First-principles data

IrN2 (space group P21/c), P substituting for N (site 1 of 2), 1 in 32 by DFT-r2SCAN => energy of substitution -0.44 eV